| crystal | case | theory | magnetic moment within the NH2's atomic spheres (at 6.83 fs) [μB] | magnetic moment within the NH2's atomic spheres (at 14.23 fs) [μB] | magnetic moment within the NH2's atomic spheres (at 22.91 fs) [μB] | magnetic moment within the NH2's atomic spheres (at 33.41 fs) [μB] | magnetic moment within the NH2's atomic spheres (at 45.41 fs) [μB] | magnetic moment within the NH2's atomic spheres (at 60.41 fs) [μB] |
|---|---|---|---|---|---|---|---|---|
| AlN(0001), with NH2 on three in four of the top Al atoms and NH3 on the rest | recoil ejection of NH2 from the surface, kick along the outward normal to the group NH2 as a whole, which has 1 N-Al bond to the surface and whose N lies 0.57 Å below the highest atom, 1.00 nm² cell at 0 K, one trajectory after a recoil of 5.31 eV | r2SCAN molecular dynamics | 0.00 | 0.00 | 0.00 | 0.00 | 0.36 | 0.43 |